First-principles data

gas-phase reaction GaH2Et → GaH2 + Et; CCSD(T)//PBE0-D3(BJ) (remark: not checked against measurements); bond dissociation enthalpy at 298 K: 300.8 kJ/mol
Cr(CO)6 adsorbed on Si0.5Ge0.5(100)-(2×1), with one H on each dimer atom, coverage 0.82 per nm², intact; RPBE-D3//r²SCAN+rVV10 (remark: not checked against measurements; one random arrangement of the alloy); adsorption energy (negative if bound): -0.39 eV
gas-phase reaction GaH2(SiMe3) → GaH2 + SiMe3; PBE0-D3(BJ); Ga-Si distance to the leaving ligand in the reactant: 2.412 Å; total Wiberg-Mayer bond order to the leaving ligand: 0.94; relaxed force constant of the bond that breaks: 132 N/m; Bader charge on the leaving ligand in the reactant: 0.01 e; electronic dissociation energy to unrelaxed fragments: 288 kJ/mol
surface-bound CO on the (10-15) facet of ruthenium, 1.35 nm² cell; rev-vdW-DF2 (remark: the surface itself rearranges; a forced packing, past saturation); mean adsorption energy per adsorbate (negative if bound) (18.5 per nm²): -1.13 eV